compound  space group  case  experiment  functional  formation energy from the elements [eV atom⁻¹]
PtSb2S4  P21/m  -  -  HSE06+D3  -0.32
monoclinic ScCrF5 (scandium chromium fluoride)  C2/c, No. 15  -  -  r2SCAN+U  -3.58
SnIrTeSe6  C2/m  -  -  r2SCAN+rVV10  -0.28
orthorhombic AsScTe3Zr  Pmmm, No. 47  -  -  r2SCAN  -1.05
Zr2VAl3  P63/mmc  -  -  PBEsol  -0.39
orthorhombic CdBiAs (cadmium bismuth arsenide)  I212121, No. 24  -  -  r2SCAN+rVV10  -0.03
trigonal Mg-Cu-Ag compound MgCu2Ag  P3, No. 143  -  -  r2SCAN  -0.08
Fe6Ir2GaGe3  P-6m2  -  -  r2SCAN  -0.03
LaSmSiO5  C2/c  -  -  r2SCAN+rVV10  -3.64
monoclinic N4Sc2SeSi2  P21/c, No. 14  -  -  r2SCAN+rVV10  -1.57
Cr3Nb2WO12  I41md  -  -  r2SCAN+U  -2.58
Cu3GaO3  C2/m  -  -  r2SCAN  -1.02
trigonal MgScN (magnesium scandium nitride)  P3m1, No. 156  -  -  r2SCAN  -1.26
alpha-PbF2  Pnma  -  formation enthalpy -2.294 eV/atom (orthorhombic)  r2SCAN  -2.56
orthorhombic La3GaO6 (lanthanum gallium oxide)  Cmc21, No. 36  without spin polarization  -  r2SCAN  -3.34
orthorhombic Mg5B4 (magnesium boride)  Pmmm, No. 47  without spin polarization  -  r2SCAN  -0.10
CoP3 skutterudite  -  -  formation enthalpy -65 kcal/mol (298 K)  r2SCAN  -0.51
orthorhombic ZrCoNi2P (zirconium cobalt nickel phosphide)  Pmmn, No. 59  -  -  r2SCAN+rVV10  -0.68
orthorhombic Ir2OsO6 (iridium osmium oxide)  Pbcn, No. 60  -  -  r2SCAN  -0.91
triclinic CuMoO3 (copper molybdenum oxide)  P-1, No. 2  -  -  r2SCAN  -1.56
KSr2RuNb2O9  P2/m  -  -  PBEsol  -2.54
hexagonal MoNi2P3 (molybdenum nickel phosphide)  P-6m2, No. 187  -  -  r2SCAN+rVV10  -0.56
monoclinic CoTa2S6 (cobalt tantalum sulfide)  C2/m, No. 12  -  -  r2SCAN+rVV10  -0.97
orthorhombic CsScO2 (cesium scandium oxide)  Cmce, No. 64  -  -  HSE06  -2.72
rhombohedral AuIn2GaO5 (gold indium gallium oxide)  R3m, No. 160  -  -  r2SCAN  -1.61
trigonal Fe4C (iron carbide)  P312, No. 149  -  -  r2SCAN  0.16
monoclinic Sr3GaSb3 (strontium gallium antimonide)  C2/m, No. 12  without spin polarization  -  r2SCAN  -1.01
rhombohedral Al2GaMgN5Zr  R3m, No. 160  -  -  r2SCAN  -1.35
monoclinic Cr-Ru compound Cr6Ru  P21/m, No. 11  -  -  r2SCAN  0.02
tetragonal Ti4NiSi (titanium nickel silicide)  P4/mcc, No. 124  -  -  r2SCAN  -0.47
Cu4OI2  I-42m  -  -  r2SCAN+rVV10  -0.23
Co3Ga4  R-3m  -  -  r2SCAN  -0.16